crystal; space group; system; method; remark; result; observed
Zr3Pt4Sb4; #121; -; HISS; -; electron band mass 1.16 mₑ; -
HgGaBr4; #2; lattice parameters set to HgGaCl4 values; rVV10; without LO-TO splitting; top zone-centre optical mode 285 cm-1; -
SrCd2PtPb; #107; -; r²SCAN; -; "mass density 9.194 g cm⁻³; average nearest-neighbor distance 2.876 angstrom; cell length a 4.491 angstrom; c 12.80 angstrom; average distance from the Cd site to its 8 nearest neighbors 3.042 angstrom"; -
In2BiTe; R-3m; -; HSE; -; compression modulus 48 GPa; -
MgCdZn4Se2Te4; #21; strained +3.6% in shear between [100] and [010]; DD-RSH-CAM; -; computed minimum direct band gap 2.347 eV; -
γ-gallium(II) selenide; -; strained +3% in shear between [11-20] and [1-100]; r2SCAN+D3(BJ); without LO-TO splitting; top zone-centre optical mode 310 cm-1; unstrained GaSe (γ, R3m): highest zone-centre phonon = 307.4 cm⁻¹ (single crystal, 298 K, A1 mode, Raman scattering)
LiSr2CuSb2; #187; -; PET-MAD-S 1.6 (machine-learned potential); -; "lowest Γ-point phonon frequency excluding acoustic modes (imaginary reported as negative) 71.47 cm-1; orientation-averaged phonon thermal conductivity at 300 K 2.944 W/mK; κ_lat ⊥ c at 300 K 3.271 W/mK; κL along the c axis at 300 K 2.290 W/mK; isotropic average of the lattice thermal conductivity tensor at 300 K in the absence of isotopic disorder 2.994 W/mK"; -
BaGa2Se4; #87; -; MACE-MPA-0 (machine-learned potential); -; compression modulus 20 GPa; -
Sr2AgAuO4; C2/m; +0.5% biaxial strain in the (100) plane; DD-RSH-CAM; -; computed minimum direct band gap 2.421 eV; -
Zn7P; #225; lattice parameters set to Cu7P values; MN15-L; -; average DOS within approximately ±0.2 eV of the Fermi level 0.252 states/eV per atom; -
BaMg2SeS2; #71; uniaxial ε_[001] = +3%, ε⊥ = 0; r²SCAN; -; static dielectric constant κ 15.4; -
Ta2WReP4; #187; -; HSE; -; computed E_gap 0.00 eV; -
SrTiF5; #15; -; SevenNet-0+D3(BJ) (machine-learned potential); -; "polycrystalline shear modulus in the Voigt-Reuss-Hill approximation 19.42 GPa; Hill-averaged Young's modulus 52.42 GPa; Γ-point frequency of the computational cell's topmost phonon branch 553.5 cm-1; Poisson's ratio (Hill) 0.350; polycrystalline longitudinal elastic wave velocity vl 5.046 km/s; vt (polycrystal) 2.425 km/s"; -
Nb2O2IBr3; #1; -; HSE06+D3(BJ); -; compression modulus 37 GPa; -
HgZn3STe3; P3m1; +0.8% biaxial strain in the (10-10) plane; PBEsol+U; -; "strain energy 0.792 meV per atom; mean in-plane stress σ∥ (positive = tensile) 0.652 GPa"; -
La4SeO3; #221; -; optPBE-vdW; -; E_f -2.48 eV atom⁻¹; -